Cu2CdSiTeS3 (space group Cm) / r2SCAN / conduction-band effective mass: 0.22 m₀
Rb₃Ce₃NpS₈ (space group R3̄m) / r²SCAN+rVV10 shifted to the HSE06 gap / refractive index extrapolated to infinite wavelength: 2.05 / high-frequency dielectric constant: 4.22 / n at 589 nm: 2.24 / optical anisotropy Δn in the long-wavelength limit: 0.223 / birefringence (λ = 589 nm): 0.419 / threshold energy for direct absorption of 1 per micrometer: 2.44 eV
Rb₂Cu₃PaCl₁₂ (space group C2/m) / r²SCAN+U+rVV10 / first-neighbor distance r(Cu–Cl): 2.27 Å / first-neighbor distance r(Pa–Cl): 2.54 Å / first-neighbor distance r(Rb–Cl): 3.26 Å
MgZrPtCu (space group F4̄3m) / r2SCAN / average Mg Bader charge: 1.59 e / average Zr Bader charge: 1.66 e / average Pt Bader charge: -2.36 e / average Cu Bader charge: -0.88 e